We ran r2SCAN with hybrid band edges on amorphous La0.9Ti0.1O1.55 on SiGe (remark: a learned potential made the glass; this method failed its lab check) and found that its electron injection barrier is 2.375 eV and its hole injection barrier is 1.857 eV.
We ran r2SCAN with HSE06 band edges on a ScSi/Si(111) Schottky junction, with S segregation (remark: this method failed its lab check) and found that its ΦBn is 0.48 eV and its ΦBp is 0.64 eV.
When L21 Co2FeAl(100) deposited on orthorhombic OsP2(101) is calculated with r2SCAN+rVV10 with HSE06 band edges (remark: this method failed a lab check: a barrier's change between two metals on one substrate), the ΦBn is 0.60 eV and the ΦBp is 0.78 eV.
When the RuAl(110)/ZrO2(001) (tetragonal zirconia type) interface is calculated with r2SCAN+rVV10 with HSE06 band edges, the ΦBn is 1.40 eV.
We ran r2SCAN with HSE06 band edges on a HfSi/Si(001) Schottky junction, with Mo segregation (remark: this method failed its lab check) and found that its ΦBn is 0.45 eV and its ΦBp is 0.67 eV.
When C40 NbGe2(10-10) deposited on cubic SiGe(110) is calculated with r2SCAN+rVV10 with HSE06 band edges (remark: this method failed a lab check: a barrier's change between two metals on one substrate), the ΦBn is 0.85 eV and the ΦBp is 0.16 eV.
We ran r2SCAN+rVV10 with HSE06 band edges on tetragonal MnIr(110) deposited on cubic CuBr(110) (remark: this method failed a lab check: a barrier's change between two metals on one substrate) and found that its ΦBn is 1.33 eV and its ΦBp is 0.86 eV.
We ran r2SCAN with HSE06 band edges on a MoNi4/CdZnTe2(001) Schottky junction (remark: this method failed its lab check) and found that its ΦBn is 0.97 eV and its ΦBp is 0.51 eV.
When single-layer GaS on an Ag(111) electrode is calculated with r2SCAN+rVV10 with HSE06 band edges (remark: this method failed a lab check: a barrier's change between two contacts, against spectra), the ΦBn is 0.486 eV and the ΦBp is 2.789 eV.
When cubic VN(100) deposited on cubic ZrO2(110) is calculated with r2SCAN+rVV10 with HSE06 band edges (remark: this method failed a lab check: a barrier's change between two metals on one substrate), the ΦBn is 1.22 eV and the ΦBp is 3.78 eV.
When orthorhombic NiGe(001) deposited on cubic SrMnO3(100) is calculated with r2SCAN+rVV10 with HSE06 band edges (remark: this method failed a lab check: a barrier's change between two metals on one substrate), the ΦBn is 0.59 eV and the ΦBp is 1.36 eV.
We ran r2SCAN with HSE06 band edges on Rh2Si on InAlP2(001) (remark: this method failed a lab check: a barrier's change between two contacts on one III–V crystal; this method failed a lab check: a barrier's change between two nitrides or other such compounds on Si or Ge) and found that its ΦBn is 1.35 eV and its ΦBp is 0.88 eV.
When single-layer MoSi2N4 on an Al(100) electrode is calculated with r2SCAN+rVV10 with HSE06 band edges (remark: this method failed a lab check: a barrier's change between two contacts, against spectra), the ΦBn is 0.684 eV and the ΦBp is 1.693 eV.
When a HfAl3/6H-SiC(000-1) Schottky junction is calculated with r2SCAN with HSE06 band edges (remark: this method failed its lab check), the ΦBn is 2.19 eV and the ΦBp is 0.72 eV.
We ran r2SCAN+rVV10 with HSE06 band edges on hexagonal Hf(0001) deposited on h-YInO3(11-20) (remark: this method failed a lab check: a barrier's change between two metals on one substrate) and found that its ΦBn is -0.06 eV and its ΦBp is 3.63 eV.
When single-layer phosphorene on a NiSi2(111) electrode is calculated with r2SCAN+rVV10 with HSE06 band edges (remark: the sheet didn't stay whole; this method failed a lab check: a barrier's change between two contacts, against spectra), the ΦBn is 0.444 eV and the ΦBp is 1.073 eV.
We ran r2SCAN with HSE06 band edges on a ZrSi/α-Ga2O3(11-20) Schottky junction (remark: this method failed its lab check) and found that its ΦBn is 0.43 eV and its ΦBp is 4.20 eV.
We ran r2SCAN+rVV10 with HSE06 band edges on cubic LaSn3(110) deposited on trigonal ZrS2(0001) (remark: this method failed a lab check: a barrier's change between two metals on one substrate) and found that its ΦBn is 0.22 eV and its ΦBp is 1.45 eV.
When a TiPt8/ZnO(0001) Schottky junction is calculated with r2SCAN with HSE06 band edges (remark: this method failed its lab check), the ΦBn is -0.19 eV and the ΦBp is 2.68 eV.
We ran r2SCAN+rVV10 with HSE06 band edges on monoclinic Ni5Ge3(100) deposited on rhombohedral KDyS2(0001) (remark: this method failed a lab check: a barrier's change between two metals on one substrate; 4f levels left out) and found that its ΦBn is 2.88 eV and its ΦBp is 0.28 eV.
When Pb(111) on La2O3(0001) (A-type sesquioxide structure) is calculated with r2SCAN+rVV10 with HSE06 band edges, the ΦBn is 2.25 eV.
We ran r2SCAN with HSE06 band edges on In on Ga2AsSb(001) (remark: this method failed a lab check: a barrier's change between two contacts on one III–V crystal; this method failed a lab check: a barrier's change between two nitrides or other such compounds on Si or Ge) and found that its ΦBn is 0.27 eV and its ΦBp is 0.14 eV.
When orthorhombic IrSi(010) deposited on tetragonal ZnGeAs2(101) is calculated with r2SCAN+rVV10 with HSE06 band edges (remark: this method failed a lab check: a barrier's change between two metals on one substrate), the ΦBn is 0.71 eV and the ΦBp is 0.32 eV.
We ran r2SCAN+rVV10 with HSE06 band edges on single-layer α-In2Se3 (octahedral In down) on a Cu(111) electrode (remark: this method failed a lab check: a barrier's change between two contacts, against spectra) and found that its ΦBn is -0.468 eV and its ΦBp is 2.006 eV.
When body-centered tetragonal In(101) deposited on cubic CeO2(111) is calculated with r2SCAN+rVV10 with HSE06 band edges (remark: this method failed a lab check: a barrier's change between two metals on one substrate), the ΦBn is 0.76 eV and the ΦBp is 2.71 eV.
When Pm-3n V3Si(100) on P4/nmm LaSF(001) is calculated with r2SCAN+rVV10 with HSE06 band edges (remark: this method failed a lab check: a barrier's change between two metals on one substrate), the ΦBn is -0.09 eV and the ΦBp is 2.45 eV.
When the Mo(110)/fluorite-structured ThO2(111) interface is calculated with r2SCAN+rVV10 with HSE06 band edges, the ΦBn is 1.95 eV.
When RhIn on GaP(001) is calculated with r2SCAN with HSE06 band edges (remark: this method failed its lab check), the ΦBn is 1.32 eV and the ΦBp is 0.91 eV.
When a Ru2Si/Si(111) Schottky junction, with Au segregation is calculated with r2SCAN with HSE06 band edges (remark: this method failed its lab check), the ΦBn is 0.72 eV and the ΦBp is 0.40 eV.
We ran r2SCAN with HSE06 band edges on a Zn/GaN(0001) Schottky junction (remark: this method failed its lab check) and found that its ΦBn is 0.95 eV and its ΦBp is 2.21 eV.
We ran r2SCAN with HSE06 band edges on a Sc3In/SiGe(001) Schottky junction (remark: this method failed its lab check) and found that its ΦBn is 0.28 eV and its ΦBp is 0.75 eV.
We ran r2SCAN with HSE06 band edges on a CoSi/SiGe(110) Schottky junction and found that its ΦBn is 0.77 eV and its ΦBp is 0.27 eV.